Computed values

With BEEF-vdW, we obtain for the (001) surface plane of lithium cadmium borate (space group P1̄, #2) (5.5 Å thin film) (remark: doubtful: it includes the strain energy of another functional's geometry) a surface energy of 0.35 J/m2.

With DFT-LDA, we obtain for the (101) surface plane of Pd₄RhZn₅ (space group P4/mmm, #123) (11.9 Å thin film) (remark: doubtful: it includes the strain energy of another functional's geometry) a surface energy of 2.12 J/m2.

Calculations on the (001) surface of SrPd4Bi2 (space group P42/mnm) (10.9 Å film) with r2SCAN meta-GGA yield a surface energy of 0.96 J/m2.

With SevenNet-l3i5 (machine-learned potential), we obtain for the (112̄0) surface plane of Al₂Au₂LaZn (space group P3̄m1, #164) (4.4 Å thin film) a surface energy of 0.87 J/m2.

With DFT (PBEsol), we obtain for the (100) surface plane of GdIr₂Si₂ (space group I4/mmm, #139) (6.1 Å thin film) (remark: not the ground state) a surface energy of 2.27 J/m2.

With DFT (PBEsol), we obtain for the (111) surface of Ba2MgH6 (space group Fm-3m) (4.6 Å film) a surface energy of 0.30 J/m2.

Calculations on the (001) surface plane of AgCo₄Se₈ (space group F4̄3m, #216) (5.0 Å thin film) with PET-OMat-S (machine-learned potential) yield a surface energy of 0.21 J/m2.

With DFT-LDA, we obtain for the (010) surface plane of NiTi (space group Pnma, #62) (8.1 Å thin film) (remark: doubtful: it includes the strain energy of another functional's geometry) a surface energy of 2.51 J/m2.

With r2SCAN meta-GGA, we obtain for the (100) surface of SrIn2Bi (space group Pmmn) (9.7 Å film) a surface energy of 0.43 J/m2.

Calculations on the (010) surface plane of Ni₂Si₂TaTi (space group Amm2, #38) (5.9 Å thin film) with DFT (PBEsol) yield a surface energy of 2.31 J/m2.

With HSE06 hybrid DFT, we obtain for the (100) surface of K4H3F (space group I4/mmm) (8.2 Å film) a surface energy of 0.15 J/m2.

Calculations on the (100) surface plane of O₄Sc₄Se₄Ti (space group C2/m, #12) (13.1 Å thin film) with AM05 (remark: doubtful: it includes the strain energy of another functional's geometry) yield a surface energy of 0.82 J/m2.